1. CaMg3Ti4O12 (R3): r²SCAN formation energy -3.27 eV atom⁻¹
2. PbPoO3 (Cc): r²SCAN formation energy -1.12 eV atom⁻¹
3. Bi2ZrTiO7 (P1): r²SCANh formation energy -2.50 eV atom⁻¹
4. PbZr2SnSe6 (R-3): r²SCAN formation energy -1.11 eV atom⁻¹
5. TiRuSi (Pnma): r²SCAN formation energy -0.87 eV atom⁻¹
6. high-temperature tetragonal NbO(PO4): HSE formation energy -2.58 eV atom⁻¹
7. LuCdF5 (C2/c): PBE0 formation energy -3.36 eV atom⁻¹
8. NdTiNbO6 (P3): r²SCANh formation energy -3.37 eV atom⁻¹
9. ScHf3C4 (Pm-3m): GGA-PBEsol formation energy -0.83 eV atom⁻¹
10. Sc2O (Pn-3m): r²SCAN+rVV10 formation energy -1.99 eV atom⁻¹
11. Zn2AlTaN4 (I-4): HSE formation energy -0.81 eV atom⁻¹
12. ScCuGe (F-43m): r²SCAN formation energy -0.63 eV atom⁻¹
13. Sc2NH2 (P-3m1): r²SCAN formation energy -1.32 eV atom⁻¹
14. KGeSb (R3m): HSEsol formation energy -0.29 eV atom⁻¹
15. Pd3BiTe (R3): r²SCAN formation energy -0.31 eV atom⁻¹
16. realgar (As4S4): r²SCAN+rVV10 formation energy -0.14 eV atom⁻¹ [observed: formation enthalpy -0.187 eV/atom (α, realgar, 298.15 K)]
17. BAsO3 (Pna21): r²SCAN formation energy -1.85 eV atom⁻¹
18. LiAlSi2P4 (I-4): HSE formation energy -0.46 eV atom⁻¹
19. full-Heusler Li2TlBi: r²SCAN formation energy -0.42 eV atom⁻¹
20. SrLa4Ti4O15 (P-3c1): r²SCAN formation energy -3.60 eV atom⁻¹
21. NaNpO4 (Cmmm): r²SCAN+U formation energy -2.44 eV atom⁻¹
22. Si3C2S2 (P-4m2): r²SCAN+D4 formation energy -0.43 eV atom⁻¹
23. RhBe2Al (Fm-3m): r²SCAN formation energy -0.43 eV atom⁻¹
24. Sn23O44 (P2/m): r²SCAN formation energy -1.83 eV atom⁻¹
25. WTeSe (P6_3mc): r²SCAN+rVV10 formation energy -0.32 eV atom⁻¹
26. Ca3Al2Sb4 (I-42d): HSE formation energy -0.65 eV atom⁻¹
27. PtSnS4 (P-3m1): r²SCAN+rVV10 formation energy -0.47 eV atom⁻¹
28. PoO2 (Pbca): HSE06+D3 formation energy -0.96 eV atom⁻¹ [observed: PoO2 (Fm-3m): formation enthalpy -60 kcal/mol (298 K)]
29. CaNiCo2O6 (C2/m): r²SCAN+rVV10 formation energy -1.74 eV atom⁻¹
30. RaPbO3 (I4/mcm): r²SCAN formation energy -1.84 eV atom⁻¹
31. BaCeP2 (Fd-3m): r²SCAN+rVV10 formation energy -1.45 eV atom⁻¹
32. V6NiZn (Pm-3): r²SCAN formation energy -0.08 eV atom⁻¹